First-principles data

Within HSE06 hybrid DFT, wurtzite ZnS containing 16.7 at.% magnesium relative to total cations (cell and ions relaxed to zero stress, single Zn40Mg8S48 SQS cell) (remark: not checked against measurements) is found to have a longitudinal sound velocity v33^D of 5.98 km/s.